Computed values

[r²SCAN + Boltzmann transport with a constant mean free path] tetragonal YCu4Al8 (space group No. 139), r2SCAN structure (remark: this method missed its lab check; the bands' parts of the mean Hall coefficient nearly cancel, so unequal scattering could change even its sign): apparent carrier density from the size of the mean Hall coefficient at 295 K = 26.7 ×10²² cm⁻³, Hall mobility at 295 K per nm of mean free path = 0.134 cm²/(V s)
[ωB97X-D3(BJ)] gaseous YI3, name: yttrium triiodide: harmonic wavenumber (mode 1 of 6 in ascending order) = 32 cm-1, harmonic wavenumber (mode 2 of 6 in ascending order) = 38 cm-1, harmonic wavenumber (mode 3 of 6 in ascending order) = 41 cm-1, harmonic wavenumber (mode 4 of 6 in ascending order) = 158 cm-1, harmonic wavenumber (mode 5 of 6 in ascending order) = 270 cm-1, harmonic wavenumber (mode 6 of 6 in ascending order) = 270 cm-1
[optB88-vdW//r²SCAN+rVV10] amorphous WO3 surface bearing 4.1 OH groups per square nanometer, a model of the native oxide on W metal, acetic acid adsorbed, 1.46 nm² cell (remark: not checked against measurements; one patch of a glass that a learned potential made): molecular adsorption energy (negative if bound) = -1.19 eV
[HSE06 on r²SCAN geometries] a-In–Ga–Zn–O with cation ratio In:Ga:Zn = 4:1:1, O atom (bonded to 4 In; 3.37 Å from the defect) at an O vacancy (charge 0; the missing O was bonded to 3 In and 1 Zn; nearest metals Zn at 1.9 Å, In at 2.0 Å, In at 2.1 Å, In at 2.3 Å and In at 3.7 Å) (remark: such values missed their lab check; a learned potential made the glass; it may ionize in a larger cell): quadrupole coupling C_Q of ¹⁷O = -3.25 MHz
[CCSD(T)//ωB97X-D3(BJ)] gas-phase ion-pair dissociation e⁻ + Nb(O)H2 → NbH2⁺ (rearranged) + O⁻ + e⁻ (remark: not checked against measurements; some of this molecule's thresholds have a large triples correction): thermochemical threshold energy at 0 K = 13.67 eV
[RPBE//rev-vdW-DF2] elementary step SiH2F* + * → SiH2* + F* on tetragonal MoSi2(112) with Si termination: activation barrier from the adsorbed reactant = 0.90 eV
[rev-vdW-DF2//r²SCAN+rVV10] surface-fluorinated rutile-type SnO2(110) with an areal F density of 9.3 nm⁻², reaction Sn* + 4 F* + 3 HCl(g) → Sn vacancy + SnFCl3(g) + 3 HF(g) at a top Sn atom (originally bonded to 5 O and 1 F), 1.29 nm² cell (remark: r2SCAN+rVV10 missed its lab check on which materials etch; sensitive to the slab's thickness): overall reaction energy per atom removed = 3.55 eV
[CCSD(T)//PBE0-D3(BJ)] gas-phase reaction Al(N(CH3)2)3 → AlH(N(CH3)2)2 + CH3NCH2 (remark: not checked against measurements): reaction enthalpy at 298 K = 164.9 kJ/mol